Calculated properties

| crystal | space group | method | result |
|---|---|---|---|
| Cs₂TlCa₂Cl₇ | I4/mmm, No. 139 | r2SCAN+rVV10 shifted to the HSE06 gap | refractive index in the long-wavelength limit 1.69; electronic dielectric constant 2.86; refractive index n (λ = 589 nm) 1.72; birefringence in the long-wavelength limit 0.004; optical birefringence at 589 nm 0.004; Abbe number (νd) 38 |
| MgPd₁₄In | P4/mmm, No. 123 | r2SCAN | avg. Bader vol. (Mg) 5.4 Å^3; avg. Bader vol. (Pd) 16.0 Å^3; avg. Bader vol. (In) 13.9 Å^3 |
| CuSeO4 | C2221 | r2SCAN+U | ΔE_hull 56 meV/atom; density ρ 4.08 g/cc |
| BaGaB₄O₈(OH)·H₂O | P-1, No. 2 | r2SCAN | second-order elastic constant C24 -21.4 GPa; second-order elastic constant C25 0.0 GPa; second-order elastic constant C26 3.1 GPa; second-order elastic constant C34 -4.1 GPa; second-order elastic constant C35 5.6 GPa; second-order elastic constant C36 2.2 GPa |
| Sc2Ni3P4 | P-4m2 | r2SCAN | interband contribution to ε2 at 3 eV 12; interband contribution to ε2 at 5 eV 8.3 |
| C26H24CoN2O12 | P-1 | r2SCAN+rVV10 | bulk modulus B0 22 GPa |
| K₃Y₂ScO₆ | C2/m, No. 12 | r2SCAN | me* at 5° from [101] 0.73 m_0; me* along b 0.74 m_0; me* at 2° from [10−1] 0.84 m_0 |
| KSb₂O₄(PO₄) | C2/c, No. 15 | r2SCAN shifted to the HSE06 gap | photon energy hν at the 1 per micron onset of direct absorption 4.93 eV; calculated E_onset − Eg 0.52 eV; photon energy hν at the 10 per micron onset of direct absorption 5.75 eV; coefficient of direct absorption for 589 nm light 0.00 per μm; ideal solar cell efficiency for a 0.5 μm thick absorber with direct absorption only 0.0 % |
| Ca₂Co₅B₄ | Fmmm, No. 69 | r2SCAN | magnetic moment per atom 0.01 Bohr magnetons per atom |
| K₃Mn₂Br₂Cl₅ | I4/mmm, No. 139 | r2SCAN+U+rVV10 | CBM effective mass 2.50 m_0 |
| Mg₂Hf₂Pt₃ | R-3m, No. 166 | r2SCAN | interband contribution to ε2 at 3 eV 6.5; interband contribution to ε2 at 5 eV 11 |
| ScTiAl₂ | P4/mmm, No. 123 | r2SCAN | intensity reflection coefficient at 450 nm 49 %; intensity reflection coefficient at 550 nm 51 %; intensity reflection coefficient at 633 nm 50 %; intensity reflection coefficient at 650 nm 50 % |
| Zr₂Pt | Pnma, No. 62 | r2SCAN | average interband ε₂ between 800 and 2500 nm 39 |
| Ba2Cd3In | Cm | r2SCAN | lightness in the CIE L*a*b* color space 78; CIELAB red-green coordinate a* 5; CIELAB b* 6; C* value in CIELAB color space 7 |
| RaMnO₃ | P6₃/mmc, No. 194 | r2SCAN+U | m* of holes parallel to the (001) plane 6.3 m_0; hole effective mass along the c axis 2.9 m_0 |
| YTi2Pt9 | P4/mmm | r2SCAN | average Bader charge of Y 1.80 e; average Bader charge of Ti 1.71 e; average Bader charge of Pt -0.58 e |